crystal  symmetry  case  method  recoil atom displacement after 36.75 fs [Å]  recoil atom displacement after 55.16 fs [Å]  recoil atom displacement after 83.64 fs [Å]
Si  Fd-3m  Si knock-on, E_PKA = 24.8 eV, one run, T = 0 K, 144 atoms, CN = 4 (Si), initial velocity along [-1 0.03 0.54], 40° off the PKA→bonded neighbor vector, impact parameter b = 1.1 Å to Si 3.7 Å ahead  r2SCAN molecular dynamics  3.13  3.11  3.03